Simulation summary

We ran TASK on substitutional Ga on the As site near the interface of Al2O3 on cation-terminated In0.5Ga0.5As(001) (interface 1 (Al2O3 on the upper cation-terminated (001) face of In0.5Ga0.5As), 2.6 Å into In0.5Ga0.5As, bonded to 2 Ga + 2 In) (remark: one site in one model; one charge is only metastable; includes a wider rearrangement of the stack; not converged with the cell's size; the same calculation in HSE06 missed its lab check) and found that its transition level above valence band of In0.5Ga0.5As (0/-1) is 1.10 eV and its transition level above valence band of In0.5Ga0.5As (0/-2) is 0.95 eV.